DFT results

According to DFT-r2SCAN, orthorhombic Cu2 Ga9 Y3 in Immm has a formation energy per atom of -0.54 eV per atom.